transition-state theory on r2SCAN+rVV10 run on W(110) (clean surface), reaction Hf(MeCp)2Me(OMe) → C14H19HfO* + H* (by C-H scission; Hf(MeCp)2Me(OMe) = methoxo(methyl)bis(methylcyclopentadienyl)hafnium) at a full inhibitor layer of ethanol (bound by EtOH → C2H5O* + ½ H2; 6.7 per nm²), at a gas pressure of 10 Pa, in a 1.48 nm² simulation cell (remark: not checked against measurements; a product has no bond to the surface, and might desorb; an unconfirmed saddle; its electronic state is in doubt; the inhibitors move aside, over an unknown barrier; with estimated vibrations) finished: log10 of the backward rate constant (s⁻¹) at 250 °C = -0.4
transition-state theory on r2SCAN+rVV10 run on clean TiN(100), reaction [C2H3O2]* + MoCp2H2 → H* + [C2H3O2]MoH(C5H5)2* (MoCp2H2 = bis(cyclopentadienyl)dihydridomolybdenum) at a full inhibitor layer of acetic acid (bound by AcOH → C2H3O2* + ½ H2; 5.6 per nm²), less one molecule per cell,, at a gas pressure of 10 Pa, in a 1.78 nm² simulation cell (remark: not checked against measurements; a spectator ligand has slipped on or left its metal; from a constrained structure, not a true saddle; the constraint may raise the top; with estimated vibrations) finished: log10 of the backward rate constant (s⁻¹) at 250 °C = 3.3
transition-state theory on optB88-vdW//r2SCAN+rVV10 run on bare Ru(0001), reaction [C4H6O]H* + RuO4 → [C4H6O]ORuO2(OH)* at a full inhibitor layer of butanal (bound by butanal → C4H7O* + ½ H2; 3.8 per nm²), 1.57 nm² cell, gas at 10 Pa (remark: not checked against measurements; its electronic state is in doubt; with estimated vibrations) finished: log10 of the backward rate constant (s⁻¹) at 250 °C = -2.5, log10 of the reaction probability per surface collision at 250 °C = -0.2